First-principles data

1. GdCuO2 (P63/mmc): TASK magnetic moment 1.75 μB/atom
2. Co3Si (Pm-3m), +0.75% biaxial strain in the (111) plane: hybrid DFT (HSE06) magnetic moment 1.28 μB/atom
3. GdGaAl3 (Fmm2): DFT-PBEsol magnetic moment 1.38 μB/atom
4. YCoSi2 (Cmcm), on the lattice of LaCoSi2: AM05+SOC magnetic moment 0.11 μB/atom
5. Co2AlSi (Fm-3m), -0.8% biaxial strain in the (110) plane: DFT (r2SCAN) magnetic moment 0.31 μB/atom
6. Mn2Ge (P63/mmc): PBEsol+SOC magnetic moment 1.79 μB/atom
7. CdMnTe2 (Pmm2): DFT-PBEsol (remark: not the ground state) magnetic moment 1.25 μB/atom
8. Cs2MoOI5 (I4mm): DFT-PBEsol (remark: not the ground state) magnetic moment 0.11 μB/atom
9. CrCu2ScN (P4/mmm): DFT (r2SCAN) (remark: doubtful: a reported test of magnetic order or of stability may not show what is said of it) magnetic moment 0.56 μB/atom
10. Rh4Ni (C2/m): DFT (LDA) magnetic moment 0.11 μB/atom
11. MnIr3 (P4/mmm), +2.25% biaxial strain in the (110) plane: DFT (LDA) (remark: not the ground state) magnetic moment 0.00 μB/atom
12. CrFeF6 (R-3): LAK (remark: not the ground state) magnetic moment 1.00 μB/atom